Within r2SCAN+D3(BJ), SbTeBr (space group C2/m) is found to have a lattice constant a of 15.02 Å, a lattice constant b of 4.181 Å and a lattice constant c of 7.198 Å.